compound; symmetry; case; method; remark; result; lab value
Sc4O4SeS2; Amm2; -; r2SCAN; -; net spin moment 0.0 μB per atom; -
CuMgSb; Pnma; -; Boltzmann equation in r2SCAN; "without scattering by electrons; metallic, and in good metals electrons carry most of the heat; the lattice part leaves out scattering by electrons, so may be too high"; "r2SCAN anisotropy ratio (max/min) of the lattice thermal conductivity κ_L at 300 K 1.17; minimum over directions of the r2SCAN lattice thermal conductivity (LTC) at 300 K 0.68 W/mK; r2SCAN BTE lattice thermal conductivity at 300 K, averaged over x, y and z 0.74 W/mK"; -
BaCuO7V2; Pnma; -; r2SCAN+U; -; "shear modulus G 34 GPa; modulus of elasticity 91 GPa"; -
NiNb2O6; P42/mnm; -; HSE06; -; calculated direct gap E_g^dir 3.64 eV; NiNb2O6 (columbite-type orthorhombic, Pbcn): band gap 2.2 eV
AlCdSbTe; R3m; -; HSE06+D3; -; "clamped-ion dielectric permittivity ε(∞) 8.49; lowest optical phonon frequency at Γ 36 cm^-1; frequency of the highest optical mode at the Γ point (LO–TO splitting included) 338 cm^-1"; -
BiGa2P; I-42d; temperature: 300, mass of: Bi, mass: 70.0; Boltzmann equation in r2SCAN+rVV10, with Bi's mass set to 70; -; "wave-like tunneling fraction of the lattice thermal conductivity at 300 K from the Boltzmann transport equation in r2SCAN with the mass of one element altered 1.00 %; r2SCAN BTE 4ph share of heat-carrying phonon scattering at T = 300 K with mass substitution on one element 12.0 %; Λ_50 at 300 K (phonon BTE, r2SCAN, mass of one element changed) 402.8 nm; a-axis lattice thermal conductivity κ_lat at 300 K with mass substitution on one element (r2SCAN, phonon BTE) 20.22 W/mK; κ_L along b at 300 K (r2SCAN, phonon BTE, modified mass for one element) 20.22 W/mK; r²SCAN Boltzmann transport lattice thermal conductivity κ_lat along c at 300 K with an artificial mass for one element 18.95 W/mK"; -
NiAs-type nickel(II) telluride; P63/mmc; -; r2SCAN; -; formation enthalpy -0.2 eV/atom; formation enthalpy -37.6 kJ/mol (NiAs type, 298 K)
Si2BAs; R3m; -; r2SCAN; -; net spin moment 0.0 μB per atom; -
GeIn2S; I-42d; -; AMSET without the carriers' screening of phonons (r2SCAN's bands fitted to HSE06's, with spin-orbit coupling); -; "hole mobility at 300 K (AMSET) 41 cm² V⁻¹ s⁻¹; p-type PF_max (AMSET, 300 K) 29.5 μW/(cm K²); AMSET-predicted Seebeck coefficient α at n_h = 10¹⁹ cm⁻³ and T = 300 K 418 μV K⁻¹; maximum p-type thermoelectric figure of merit at 300 K (assumed κ_L) 0.54; AMSET hole mobility along the second-best axis at 300 K 42 cm² V⁻¹ s⁻¹; Fröhlich scattering rate for holes in the pristine material at 300 K 38.4 per ps"; -
Ga4Al2O9; P-3c1; -; HSE06; -; net spin moment 0.0 μB per atom; -
Hf2Ta2Al3; P6/mmm; (0001) surface; r2SCAN; -; surface formation energy 2.3 J/m²; -
Fe4Co5; I4/mmm; -; r2SCAN; -; "mass density 8.47 g/cm³; decomposition energy (negative if stable) 53 meV/atom; cohesive energy per atom 4.83 eV/atom; total DOS at the Fermi energy 0.60 per eV per atom"; -
Mg2AlSbN4; Pmn21; -; Boltzmann equation in the hybrid HSE06; -; "ratio of coherences' conductivity κ_C to total lattice thermal conductivity at 300 K (Boltzmann equation, HSE06) 0.32 %; highest-to-lowest directional ratio of lattice thermal conductivity κ_l at 300 K obtained by solving the BTE with HSE06 1.37; smallest principal value of the HSE06 BTE lattice thermal conductivity tensor at 300 K 46.20 W/mK; mean relative phonon linewidth at 300 K (HSE06) 0.4 %; average lattice thermal conductivity at 300 K (HSE06) 56.52 W/mK"; -
HfN2Zn; P3m1; -; r2SCAN; -; "max. principal κ_L (300 K, BTE, r2SCAN) 9.46 W/mK; lattice thermal conductivity enhancement on isotopic purification at 300 K (r2SCAN) 1.3 %"; -
Ba2CaGe2N2; P21/m; -; PBEsol; -; "phonon-limited resistivity along the most conductive direction at 300 K 19.92 μΩ cm; resistivity anisotropy ρ_max/ρ_min 77.39; resistivity due to phonon scattering at 77 K, calculated with Ziman's formula 9.14 μΩ cm; temperature coefficient of the phonon-limited resistivity at 300 K 0.380 % per K; electron momentum relaxation time at 300 K (Drude model) 20.4 fs; unscreened plasma energy ħω_p calculated with the PBEsol functional 2.04 eV"; -
HfVO4; C2/m; -; r2SCAN+DMFT at 600 K with no U on the anions; -; "E(α = 5 μm⁻¹) in DMFT (insulator) 3.8 eV; DMFT solar absorptance of a 200 nm film 26.7 %; α(633 nm) from DMFT 1.1 per μm; DMFT reflectance at 633 nm 13 %"; -
wolframite-type magnesium tungstate; -; -; an optimally tuned hybrid (PBE-based, with a spin-orbit correction); -; calculated difference between the minimum direct gap and the fundamental gap with the optimally tuned hybrid functional 0.06 eV; -
Mn3Pd7; C2/m; -; r2SCAN+rVV10; -; "largest local moment 4.17 μB; magnetization 0.00 T; abs((N_↑ − N_↓)/(N_↑ + N_↓)) at E_F 0.00 %; lowest energy among non-FM spin configurations, referenced to FM -51 meV per magnetic atom"; -
CaAg2O4; I41/a; -; r2SCAN; -; lowest r2SCAN phonon frequency among zone-center optical and cell-doubling modes 84 cm^-1; -
CaPt4Si2; P42/mnm; -; phonons alone in PBEsol, at 300 K, with spin-orbit coupling; -; "electron-phonon resistivity at 300 K (SOC included) 41.30 μΩ cm; electron mean free path at 300 K including spin-orbit coupling 5.0 nm"; -
AgAlSiTe4; I-4; -; evGW0 from r2SCAN; -; E_g^dir (evGW₀) 2.79 eV; -
AsCsNa2O4; I-42m; -; r2SCAN; -; "shear modulus G 20 GPa; modulus of elasticity 53 GPa"; -
Ga2Se5; C2/m; -; r2SCAN+rVV10; -; net spin moment 0.0 μB per atom; -
BaCuFO4P; P212121; temperature: 300; Boltzmann equation in the hybrid HSE06; -; "average phonon linewidth-to-frequency ratio at 300 K from the Boltzmann transport equation with HSE06 3.78 %; ratio of coherences' conductivity κ_C to total lattice thermal conductivity at 300 K (Boltzmann equation, HSE06) 28.94 %"; -